| compound | space group | system | method | remark | result |
|---|---|---|---|---|---|
| Co | Fm-3m, cubic | Cu_Co + C_i defect complex, 108-site supercell | r²SCAN | - | Cu–C distance in the lowest-energy configuration found 3.04 Å |
| α-cristobalite SiO2(101) slab with single (Q3) silanols at a coverage of 4.9 nm⁻² | - | C atom (in C2H7NOSb; bonded to 3 H and N; C-N 1.46 Å) of the adsorbed product of the step O-Sb(NMe2)2* + H2O → O-Sb(NMe2)(OH)* + HNMe2 (earlier: Sb(NMe2)3 binds at O-H and loses NMe2 as HNMe2), coverage 0.61 per nm² | r²SCAN on r²SCAN+rVV10 geometries | the product may have lower forms; less sure, as electrons probably drifted into a level that the hole pulls down | Bader charge on core-ionised C, counting the hole's positive charge -0.77 e; screening electrons gained by the adsorbate with the core hole (Bader count, which overstates charge transfer) 0.10 |
| the gas-phase ligand exchange Al(CH3CH(CH3)O)(CH3)2 + SiCl(CH3)3 → Al(CH3)2Cl + Si(CH3)3(OCH(CH3)2) | - | - | transition-state theory with Eckart tunneling on PBE0-D3(BJ)//ωB97X-D3(BJ) | not checked against measurements; overstated, as the saddle lies below the reactants | log10 of the high-pressure-limit rate constant (cm³ molecule⁻¹ s⁻¹) at 100 °C -15.8; log10 of the high-pressure-limit rate constant (cm³ molecule⁻¹ s⁻¹) at 200 °C -16.1; log10 of the high-pressure-limit rate constant (cm³ molecule⁻¹ s⁻¹) at 300 °C -16.2; log10 of the high-pressure-limit rate constant (cm³ molecule⁻¹ s⁻¹) at 400 °C -16.2 |
| unmodified RuAl (110) surface | - | ordered monolayer of the amine C8H19N (R-NH2 → RNH2*, R = octyl), 3.19 molecules per nm², 2 per cell | r²SCAN+rVV10 on rev-vdW-DF2 geometries | this kind of calculation missed its lab check; r2SCAN+rVV10's magnetism here may be an artefact; such changes were mostly too negative | work function change upon coating -2.38 eV |
| a-HfO2 functionalized with OH at 6.7 groups/nm² | - | surface O atom (bonded to H and Hf, and to Al of the adsorbate; donating an H bond to O; level with the adsorbate-free surface's top heavy atom) beside reacted Al(NMe2)3 (turned into C6H19AlN3 (with H from the slab, on Hf and O)), coverage 0.84 per nm² | HSE06 ΔSCF on r²SCAN+rVV10 geometries | its lab check passed, but had no case like this; one small patch, and a learned potential made the glass; other products may be lower | O 1s BE (vs. E_vac of the adsorbate-free surface, one-point calibration to experiment) 536.43 eV; O 1s chemical shift referenced to the substrate's own O 1s line 2.08 eV |
| amorphous InGaO_x (In/Ga = 1/5) | - | H atom (neighbours Ga at 1.61 Å (which has 4 O); nearest O at 2.71 and 2.81 Å) at an O vacancy holding one H (charge 0; as H on metal; the missing O was bonded to 1 In and 2 Ga; nearest metals Ga at 1.9 Å, In at 2.2 Å, Ga at 2.3 Å, Ga at 3.1 Å and Ga at 3.5 Å) | r²SCAN | a learned potential made the glass; this form is never the stable one in HSE06 | integrated s spin density within the atom's PAW sphere 0.001 electrons |
| gaseous W(CO)5(OH2) | - | name: aquapentacarbonyltungsten | binary-encounter-Bethe (BEB) theory on G0W0 levels//ωB97X-D3(BJ) | not checked against measurements | Maxwellian electron-impact ionization rate coefficient at Te = 2 eV 1.4e-15 m³/s; Maxwellian electron-impact ionization rate coefficient at Te = 3 eV 7.6e-15 m³/s; Maxwellian electron-impact ionization rate coefficient at Te = 5 eV 3.7e-14 m³/s; Maxwellian electron-impact ionization rate coefficient at Te = 10 eV 1.7e-13 m³/s |
| reaction Ti(N(CH3)2)2Cl2* → Ti(N(CH3)2)Cl2* + N(CH3)2* on Si-terminated C54-TiSi2(111) precovered with 17.6 Ti per nm² | - | 1.36 nm² cell | optB88-vdW//rev-vdW-DF2 | the same calculation in rev-vdW-DF2 missed its lab check on clean surfaces' barriers; the program warned about an electronic state; an adsorbed state may be short-lived; it may split as it lands | ETS − EIS, with the adsorbed reactant as initial state 0.26 eV |
| monoclinic-phase HfO2(010) capacitor with Mo(110) electrodes and 5.6 excess O atoms per nm² | - | O atom (bonded to 1 Mo at 1.93 Å and 1 Hf at 1.98 Å with an angle of 111°; 2.4 Å from the defect's centre; 2.0 Å into the monoclinic HfO2(010) from the electrode's outer plane) at interstitial H (4.1 Å into the monoclinic HfO2(010) from the electrode's outer plane) in a stack | PBEsol ΔSCF on r²SCAN geometries | atoms' shifts narrowly missed their lab check; one small model of the interface; includes a wider rearrangement of the stack; atoms move off their sites; the shift's zero is unsure by a few tenths of an eV | O 1s CLS vs. the average BE 3–5.5 Å from the metal in defect-free m-HfO2(010) -1.38 eV; initial-state contribution to the O 1s core-level shift relative to the average line 3 to 5.5 Å from the metal in defect-free monoclinic HfO2(010) -0.54 eV; final-state binding-energy shift ΔE_final of O 1s w.r.t. the site average in pristine m-HfO2(010) at a distance of 3 to 5.5 Å from the metal -0.84 eV |
| amorphous GaZnO_x (Ga/Zn = 2/1) | - | Zn atom (bonded to 4 O; 3.39 Å from the defect) at an O vacancy holding one H (charge +1; as H on metal; the missing O was bonded to 2 Ga and 1 Zn; nearest metals Ga at 1.6 Å, Zn at 1.9 Å, Ga at 2.1 Å, Zn at 3.4 Å and Zn at 3.7 Å) | r²SCAN | not checked against measurements; a learned potential made the glass; without the cell's charged background, about 0.2 eV higher per unit of positive charge; with the core hole its sign may differ | Zn 1s BE shift (initial state only) vs. mean Zn BE of the defect-free film -0.12 eV; Zn 1s binding energy shift without final-state effects, relative to the same atom in the absence of the defect -0.15 eV |
| (111) surface of germanium with every outermost atom terminated by a single hydrogen atom | - | etch step (*Ge)GeHF2 + HCl(g) → *GeH + GeHClF2(g) (HCl breaking the last Ge-Ge back bond), 1.25 nm² cell | HSE06-D3(BJ)//r²SCAN+rVV10 | its k-points omit Γ, so the gap may be too wide | vacuum-referenced energy of the slab's lowest unoccupied state after reaction and desorption of any volatile product -3.05 eV |
| Ru2Al3 | I4/mmm | Cr migration by the vacancy mechanism, on Al's site, paired with a vacancy of Al | PBEsol on r²SCAN geometries | - | local magnetic moment on Cr in the transition state 0.95 μB |